RPBE predicts that SnSi5 [P3m1] has a formation energy of 0.11 eV/atom.
PBE+rVV10L predicts that Ag2SnBr6 [Fm-3m] has an electron effective mass of 0.48 m_e.
DFT (PBEsol) gives PtNiSi2 [Pmn21] (under uniaxial strain of -1.5% in the [010] direction) a density of states within about 0.2 eV of the Fermi level of 0.277 states/eV per atom, an energy relative to the unstrained cell of 2.099 meV/atom and a uniaxial stress, positive in tension of -3.269 GPa.
rev-vdW-DF2 gives orthorhombic GeS a calculated band gap of 1.09 eV. In the lab, GeS (Pnma) shows a band gap of 1.65 eV.